Simulation summary

Pt5Al3 [#55] by DFT (PBEsol) -> density ρ 15.24 g/cm3, energy relative to the most stable decomposition products -2 meV per atom, DOS at the Fermi level 0.32 per eV per atom [lab value: density = 15.342 g/cm³ (X-ray)]
orthorhombic Mn2B [Fddd] by r2SCAN meta-GGA -> density ρ 7.29 g/cm3, energy relative to the most stable decomposition products 37 meV per atom, E_coh 4.49 eV per atom, DOS at the Fermi level 0.22 per eV per atom [lab value: density = 7.19 g/cm³ (orthorhombic, FeCrB type, single crystal, X-ray diffraction)]
Ba3Ti3O8 [P-1] by r2SCAN+U -> density ρ 5.72 g/cm3, energy relative to the most stable decomposition products 23 meV per atom
pseudobrookite MgTi2O5 by r2SCAN meta-GGA -> density ρ 3.66 g/cm3, E_coh 6.44 eV per atom [lab value: density = 3.58 g/cm³]
Zr6FeGa2 [P-62m] by r2SCAN meta-GGA -> density ρ 6.88 g/cm3, energy relative to the most stable decomposition products 40 meV per atom, E_coh 5.29 eV per atom, DOS at the Fermi level 0.94 per eV per atom
YNiP2 [#62], treated as non-magnetic by r2SCAN meta-GGA -> density ρ 5.26 g/cm3, E_coh 4.97 eV per atom, DOS at the Fermi level 0.738 per eV per atom
Mn2TiSe4 [#8] by r2SCAN meta-GGA -> density ρ 5.33 g/cm3, energy relative to the most stable decomposition products 47 meV per atom, E_coh 4.08 eV per atom, DOS at the Fermi level 0.10 per eV per atom
Rb2KAsBr6 [#225] by r2SCAN meta-GGA -> density ρ 3.40 g/cm3, energy relative to the most stable decomposition products 65 meV per atom, E_coh 2.68 eV per atom
YPt2Si2 [#129] by r2SCAN meta-GGA -> density ρ 10.37 g/cm3, energy relative to the most stable decomposition products -63 meV per atom, E_coh 6.13 eV per atom, DOS at the Fermi level 0.44 per eV per atom
MnAl4 [#87] by r2SCAN meta-GGA -> density ρ 3.65 g/cm3, energy relative to the most stable decomposition products 36 meV per atom, E_coh 3.67 eV per atom, DOS at the Fermi level 0.44 per eV per atom [lab value: MnAl4 (phase not stated): density = 3.624 g/cm³ (X-ray)]
Ho5Al2Bi2 [#64] by r2SCAN+rVV10 -> density ρ 8.78 g/cm3, energy relative to the most stable decomposition products -18 meV per atom, DOS at the Fermi level 0.42 per eV per atom
SrNiH6 [#166] by r2SCAN meta-GGA -> density ρ 3.37 g/cm3, energy relative to the most stable decomposition products 3 meV per atom, E_coh 2.88 eV per atom
SrCa2Sc4O9 [#155] by r2SCAN meta-GGA -> density ρ 3.89 g/cm3, E_coh 6.51 eV per atom
antiperovskite Cr3GaN [#221], treated as non-magnetic by r2SCAN meta-GGA -> density ρ 7.29 g/cm3, E_coh 3.73 eV per atom, DOS at the Fermi level 0.991 per eV per atom
Mn3B [#62] by r2SCAN meta-GGA -> density ρ 6.75 g/cm3, energy relative to the most stable decomposition products 18 meV per atom, E_coh 4.19 eV per atom, DOS at the Fermi level 0.27 per eV per atom
K2NaMnF6 [I4/mmm] by r2SCAN+U -> density ρ 3.15 g/cm3, energy relative to the most stable decomposition products -30 meV per atom
Y3Pt [#62], treated as non-magnetic by r2SCAN meta-GGA -> density ρ 6.86 g/cm3, E_coh 5.26 eV per atom, DOS at the Fermi level 1.004 per eV per atom
CdGa2SnAs4 [#121] by r2SCAN meta-GGA -> density ρ 5.47 g/cm3, energy relative to the most stable decomposition products 25 meV per atom, E_coh 2.99 eV per atom
Sb6O13 [#8] by r2SCAN+rVV10 -> density ρ 5.62 g/cm3, energy relative to the most stable decomposition products 54 meV per atom, E_coh 4.32 eV per atom
AlVO3 [#161] by r2SCAN+U -> density ρ 4.48 g/cm3, energy relative to the most stable decomposition products 42 meV per atom
Ag6Al [C2/m] by r2SCAN meta-GGA -> density ρ 9.44 g/cm3, energy relative to the most stable decomposition products 27 meV per atom, E_coh 2.99 eV per atom, DOS at the Fermi level 0.26 per eV per atom
Al2CO [R-3m] by r2SCAN meta-GGA -> density ρ 3.44 g/cm3, energy relative to the most stable decomposition products 85 meV per atom, E_coh 5.83 eV per atom [lab value: Al2CO (wurtzite type, P63mc): density = 3.09 g/cm³ (X-ray density, x-ray diffraction)]
Ag2MgSiS4 [I-42m] by r2SCAN+rVV10 -> density ρ 3.85 g/cm3, energy relative to the most stable decomposition products 42 meV per atom, E_coh 3.91 eV per atom
La2Hf2O7 [#40] by r2SCAN meta-GGA -> density ρ 8.01 g/cm3, E_coh 7.46 eV per atom [lab value: La2Hf2O7 (pyrochlore, Fd-3m): density = 7.84 g/cm³]